First-principles data

| compound | space group | case | method | remark | result |
|---|---|---|---|---|---|
| orthorhombic Ge4Ni3TiY2 | C222, #21 | - | HSE06 | - | average DOS within approximately ±0.4 eV of the Fermi level 0.314 states/eV per atom |
| D022 InPd3 | - | - | WC | doubtful: the average over energy may be far from the value at the Fermi level itself, and can even change the other way | average DOS within approximately ±0.4 eV of the Fermi level 0.596 states/eV per atom |
| cubic Cu5Sn | F-43m, #216 | neutral Cu-site vacancy (VCu) (6-fold site), 24-atom cell, Cu-rich | LDA | doubtful: it includes the strain energy of another functional's geometry | formation energy 0.98 eV |
| tetragonal Pd2Si2Zr | I4/mmm, #139 | neutral Zr-site vacancy (VZr), 25-atom cell | r2SCAN | - | average DOS within approximately ±0.4 eV of the Fermi level 0.527 states/eV per atom |